First-principles data

1. NbSe$_8$Te$_3$ in C2/m: r2SCAN+D3(BJ) (remark: doubtful: the cell and its end members may not have kept one structure) energy of mixing from TeSe2 and NbSe2 in the C2/m structure 29.73 meV/atom
2. NbSe$_4$Te in C2/c: HSE06+D3(BJ) (remark: doubtful: the cell and its end members may not have kept one structure) energy of mixing from TeSe2 and NbSe2 in the C2/m structure 86.83 meV/atom